When TiGe (#187) (lattice parameters set to SnGe values) is calculated with PBEsol, the mean distance to the nearest neighbour is 2.572 Å and the mean distance from the Ti site to its 4 nearest neighbours is 2.699 Å.
We ran r²SCAN on Ba₃Tl₂O₆ (#139) (lattice parameters set to Ba₃In₂O₆ values) and found that its mean distance to the nearest neighbour is 2.269 Å and its mean distance from the Tl site to its 5 nearest neighbours is 2.155 Å.
When SnH2F2 (C2/c) (at 2 GPa) is calculated with r²SCAN+D3(BJ), the mean distance to the nearest neighbour is 1.914 Å, the shortest distance from F to its first shell of neighbours is 2.295 Å and the longest distance from F to its first shell of neighbours is 2.295 Å.
When TaMo2 (Fd-3m) is calculated with r²SCAN, the mean distance to the nearest neighbour is 2.770 Å, the lattice constant a is 7.408 Å and the mean distance from the Mo site to its 6 nearest neighbours is 2.619 Å.
When CaGeSe₂O₈ (#166) (lattice parameters set to CaGeS₂O₈ values) is calculated with r²SCAN, the mean distance to the nearest neighbour is 1.748 Å and the mean distance from the Se site to its 4 nearest neighbours is 1.643 Å.
When MnF₃ (#15) (magnetic moments in a 90° spiral) is calculated with PBEsol, the mean distance to the nearest neighbour is 1.910 Å.
We ran HSE06 on Sr2LaTaO6 (R-3) (on the lattice of Ca2LaTaO6) and found that its mean distance to the nearest neighbour is 2.102 Å and its mean distance from the Sr site to its 6 nearest neighbours is 2.605 Å.
We ran HSE06 on SrMg₂P₂O₈ (#148) (lattice parameters set to SrMg₂As₂O₈ values) and found that its mean distance to the nearest neighbour is 1.734 Å and its mean distance from the P site to its 4 nearest neighbours is 1.550 Å.